Q: What does HSE06 hybrid DFT give for stannite Cu2HgSiTe4 (space group I-42m) (under uniaxial strain of +1.6% in the [100] direction)?
A: The calculated energy gap is 0.8 eV.

Task: estimate the TASK result for InGa3As4 (space group Cm).
Answer: calculated energy gap 1.0 eV
As measured, In0.25Ga0.75As (alloy, F-43m) has a band gap of 1.18 eV (film, strained on GaAs, optical measurement).